## a single W adatom on one layer of pseudomorphic Rh on Cu(111)
PBEsol results
remark: not checked against measurements; the added element's arrangement is assumed
lowest hopping diffusion barrier: 0.292 eV
exchange diffusion barrier with a surface atom: 0.876 eV